DFT results

Compound; Symmetry; System; Method; Maximum spin magnetic moment on a single atom [μ_B]; Median photon energy hν for optical transitions [eV]
H4CrO2I2; Pmna; at 2.5 GPa; revM06; 3.785; 11.77